{"formula": "clean surface of InGaZnO4 in the amorphous phase", "case": "surface Zn atom (bonded to 3 O, and to Cl of the adsorbate; 1.7 Å below the adsorbate-free surface's top heavy atom) beside intact adsorbed Si2Cl6, surface coverage 0.86 nm⁻²", "xc": "PBEsol ΔSCF on r2SCAN+rVV10 geometries", "remark": "its lab check passed, but had no case like this; one small patch, and a learned potential made the glass; its calibration, in a metal, may not carry over; at best metastable, as a reacted form is lower", "zinc 2p3/2 ionisation energy referred to the adsorbate-free surface's vacuum level after calibration against a single measured line [eV]": 1027.45}
{"formula": "(benzene)(1,3-cyclohexadiene)ruthenium adsorbed on W(110), with half a layer of O in threefold hollows (2×1)", "case": "coverage 0.88 per nm², reacted: split into RuC6H8 (on O and W) and C6H6 (unbound), 6 Ru-C bonds opened", "xc": "rev-vdW-DF2", "remark": "not checked against measurements; other products may be lower", "adsorption energy of the reacted state relative to the gas-phase molecule (negative if exothermic) [eV]": -2.21}
{"formula": "HfCp2Cl2 adsorbed on amorphous Si2N2O with 1.7 NH2, 3.4 OH and 3.4 NH per nm²", "case": "non-dissociative adsorption, θ = 0.85 nm⁻²", "xc": "ωB97M-V//r2SCAN+rVV10", "remark": "not checked against measurements; one small patch, and a learned potential made the glass; the surface is metastable, as it has a lower form", "adsorption energy (negative if bound) [eV]": -1.05}
{"formula": "amorphous Si3N4", "case": "reaction Si-N + H2S → Si-SH + H-N of one molecule with one Si-N bond, at one 1.74 Å bond picked as typical, with the attacked Si bonded to 4 N, and the leaving N to 3 Si at angles of 109° and 130° to the bond", "xc": "PBE0-D3(BJ) on r2SCAN+rVV10 geometries", "remark": "barely checked against measurements; a learned potential made the glass; other bonds change too; probably about 0.2 eV too low, to judge by coupled cluster on molecules; the attacked bond doesn't fully break", "barrier height ΔE‡ relative to the infinitely separated molecule and glass [eV]": 4.05}
{"formula": "amorphous oxide with a metal composition of In:Ga:Zn = 1:3:6", "case": "O atom (bonded to 1 Ga and 3 Zn; 3.51 Å from the defect) at interstitial H (charge -1; as a hydroxyl; nearest metals Zn at 2.4 Å, Zn at 2.4 Å, Zn at 2.6 Å, Ga at 2.7 Å and Ga at 2.8 Å)", "xc": "r²SCAN", "remark": "such values missed their lab check; a learned potential made the glass; metals trap two of the electrons, and in HSE06 such forms are almost never as stable as charge +1; includes a lasting rearrangement of the glass", "¹⁷O quadrupolar coupling constant C_Q [MHz]": 2.77, "asymmetry parameter of the nuclear quadrupole interaction": 0.78}
{"formula": "hydrogen abstraction from N2H4* by acac*, yielding NH2NH* and Hacac*, on Ni(111)", "case": "Hacac: acetylacetone (enol), acac: acetylacetonate", "xc": "r2SCAN+rVV10//rev-vdW-DF2", "remark": "not checked against measurements", "energy change of the surface reaction, each species adsorbed on its own [eV]": 0.07}
{"formula": "zinc-blende BP", "sg": "F-43m, cubic", "case": "iron interstitial (Fe(i))", "xc": "DD-RSH-CAM", "remark": "a lower state may be missing; this method missed its lab check", "lowest charge state that is stable [e]": 0.00}
{"formula": "amorphous Ga-Zn-O with Ga:Zn = 1:2", "case": "O atom (bonded to 1 Ga and 3 Zn at 1.88 to 2.05 Å), pristine structure from quench run 2", "xc": "r²SCAN", "remark": "such values missed their lab check; a learned potential made the glass; the sign means little, as η is near 1", "¹⁷O quadrupolar coupling constant C_Q [MHz]": 2.26, "asymmetry parameter of the nuclear quadrupole interaction": 0.97}
{"formula": "SiClOC(CH3)(CHC(CH3)(O))(a) → acac(a) + SiCl(a) on CoSi2 (110) with Co/Si termination", "case": "acac: acetylacetonate", "xc": "optB88-vdW//rev-vdW-DF2", "remark": "the same calculation in rev-vdW-DF2 missed its lab check", "activation barrier relative to the adsorbed reactant [eV]": 0.81}
{"formula": "Zn substituting for one Ru atom at a depth of 2.1 Å in Ru(0001)", "xc": "BEEF-vdW on rescaled rev-vdW-DF2 geometries", "remark": "the same calculation in rev-vdW-DF2 missed its lab check on pure metals", "substitutional formation energy E_form (Zn supplied by solid zinc, Ru removed to solid ruthenium) [eV]": 0.39, "E_seg (vs. equivalent site 4.2 Å deep, negative when this site is preferred) [eV]": -0.03}
{"formula": "non-crystalline Al2O3 with 7.2 surface OH groups per square nanometer", "case": "reaction O-H* + MoCp2H2 → O-MoH2(C5H5)* + CpH (MoCp2H2 = bis(cyclopentadienyl)dihydridomolybdenum) at a full inhibitor layer of (dimethylamino)trimethylsilane (bound by SiMe3(NMe2) + H* → SiC3H9* + C2H7N; 2.7 per nm²), lateral cell area 1.11 nm², under 10 Pa of gas", "xc": "transition-state theory on r2SCAN+rVV10", "remark": "not checked against measurements; from a constrained structure, not a true saddle; one patch of a glass that a learned potential made; the final products' energy is unknown; the slab has a lower form; with estimated vibrations", "log10 of the net rate per site in s⁻¹ at 150 °C, for this reaction in the absence of competing ones": -47.0, "log10 of the net rate per site in s⁻¹ at 250 °C, for this reaction in the absence of competing ones": -38.2, "log10 of the net rate per site in s⁻¹ at 350 °C, for this reaction in the absence of competing ones": -32.2}
{"formula": "amorphous oxide with a metal composition of In:Ga:Zn = 10:1:1", "case": "In atom (with a share of the trapped electrons; neighbours O at 2.10, 2.19, 2.29 and 2.38 Å; nearest metal Ga at 3.05 Å; 4.1 Å from the defect) at interstitial H (charge -1; as a hydroxyl; nearest metals Zn at 2.3 Å, Ga at 2.4 Å, In at 2.6 Å, In at 2.6 Å and In at 2.9 Å)", "xc": "r²SCAN", "remark": "a learned potential made the glass; it may ionize in a larger cell; metals trap two of the electrons, and in HSE06 such forms are almost never as stable as charge +1; includes a lasting rearrangement of the glass", "increase in s-electron count within the atomic sphere relative to the same atom without the defect": 0.22}